According to r²SCAN+rVV10, Cm₂SiAt₂ (space group P3̄m1) has a transport spin polarisation of 100 %.
According to r2SCAN, Hf3 Ni2 Zr2 (space group C2/m) (remark: metallic, and in good metals electrons carry most of the heat) has a B/G of 2.78, a longitudinal wave speed c_L of 4.21 km s⁻¹, a shear wave velocity of 2.08 km s⁻¹, a Debye sound velocity v_D of 2.33 km s⁻¹, a Debye temperature of 259 K and a minimum lattice thermal conductivity of 0.65 W/m·K.